DFT results

- TaC (tantalum(IV) carbide) (Fm-3m, #225), randomly distributed substitutional F on C sites, 2.9 per 100 lattice sites, or 6% of the C sites: LDA on PBEsol geometries DOS at EF 0.31 states/(eV atom)
- RuAl (ruthenium monoaluminide) (Pm-3m, #221), substrate-free layer, 1.04 nm thick, parallel to the (100) plane, 7 atomic layers, both faces Al-terminated, with 5.6 F atoms/nm² adsorbed in an ordered layer on the top face: PBEsol on rescaled r2SCAN geometries electronic density of states D(EF) per atom of the conducting material 0.667 states/(eV atom)